Computed values

Within r²SCAN, alpha-ZnP<sub>2</sub>O<sub>6</sub> in C2/c is found to have a heat capacity per unit mass at constant volume and 298 K of 0.636 J g⁻¹ K⁻¹.

C4H14F2N2O10P2U2 in P-1 was studied in r²SCAN+rVV10, where its heat capacity per unit mass at constant volume and 298 K equals 0.499 J g⁻¹ K⁻¹.

Within r²SCAN+rVV10, AgCd<sub>2</sub>GaSe<sub>2</sub>S<sub>2</sub> in Cm is found to have a heat capacity per unit mass at constant volume and 298 K of 0.301 J g⁻¹ K⁻¹.

Within r²SCAN, Sr2TbCu2GaO7 in Ima2 is found to have a heat capacity per unit mass at constant volume and 298 K of 0.415 J g⁻¹ K⁻¹.

Ba<sub>2</sub>La<sub>2</sub>NiTe<sub>2</sub>O<sub>12</sub> in R-3 was studied in r²SCAN+U, where its heat capacity per unit mass at constant volume and 298 K equals 0.355 J g⁻¹ K⁻¹.

Within r²SCAN, SrV<sub>2</sub>O<sub>6</sub> in C2/c is found to have a heat capacity per unit mass at constant volume and 298 K of 0.579 J g⁻¹ K⁻¹.

Within r²SCAN+U, ScTi<sub>2</sub>O<sub>5</sub> in Cc is found to have a heat capacity per unit mass at constant volume and 298 K of 0.680 J g⁻¹ K⁻¹.

KZn2(BO3)Br2 in R32 was studied in r²SCAN, where its heat capacity per unit mass at constant volume and 298 K equals 0.450 J g⁻¹ K⁻¹.

NiTiF<sub>6</sub> in R-3 was studied in r²SCAN+U, where its heat capacity per unit mass at constant volume and 298 K equals 0.737 J g⁻¹ K⁻¹.

Ca2Cr2O7 in C2/m was studied in r²SCAN+U, where its heat capacity per unit mass at constant volume and 298 K equals 0.708 J g⁻¹ K⁻¹.

karrooite (MgTi<sub>2</sub>O<sub>5</sub>) in Cmcm was studied in r²SCAN, where its heat capacity per unit mass at constant volume and 298 K equals 0.728 J g⁻¹ K⁻¹.

K<sub>3</sub>OI in Pm-3m was studied in r²SCAN+rVV10, where its heat capacity per unit mass at constant volume and 298 K equals 0.459 J g⁻¹ K⁻¹.

CsCuO<sub>2</sub> in Cmcm was studied in r²SCAN, where its heat capacity per unit mass at constant volume and 298 K equals 0.351 J g⁻¹ K⁻¹.

Sr<sub>2</sub>Cu<sub>2</sub>ZnO<sub>2</sub>S<sub>2</sub> in I4/mmm was studied in r²SCAN, where its heat capacity per unit mass at constant volume and 298 K equals 0.440 J g⁻¹ K⁻¹.

Ba<sub>4</sub>ZrSe<sub>6</sub> in R-3c was studied in r²SCAN+rVV10, where its heat capacity per unit mass at constant volume and 298 K equals 0.239 J g⁻¹ K⁻¹.

Within r²SCAN, Ca<sub>2</sub>Pd<sub>3</sub>O<sub>8</sub> in C2/m is found to have a heat capacity per unit mass at constant volume and 298 K of 0.459 J g⁻¹ K⁻¹.